Computed values

YZr4Zn5 (P4/mmm) was studied in DFT-r2SCAN, where its mean Bader basin volume (Y) equals 17.0 Å³, its mean Bader basin volume (Zr) equals 17.1 Å³ and its mean Bader basin volume (Zn) equals 21.1 Å³.
Pt2Ni (Pnma) was studied in DFT-r2SCAN, where its mean Bader basin volume (Ni) equals 9.9 Å³ and its mean Bader basin volume (Pt) equals 16.1 Å³.
Ca3Mg2Pt3 (P63/mcm) was studied in DFT-r2SCAN, where its mean Bader basin volume (Ca) equals 14.7 Å³, its mean Bader basin volume (Mg) equals 6.7 Å³ and its mean Bader basin volume (Pt) equals 38.8 Å³.
Within DFT-r2SCAN, TiVN (P21/c) is found to have a mean Bader basin volume (Ti) of 11.0 Å³, a mean Bader basin volume (V) of 12.1 Å³ and a mean Bader basin volume (N) of 10.5 Å³.